| compound | space group | functional | calculated E_gap [eV] |
|---|---|---|---|
| lanthanum yttrium nitride LaY₅N₆ | C2/m | Hartree-Fock | 7.6 |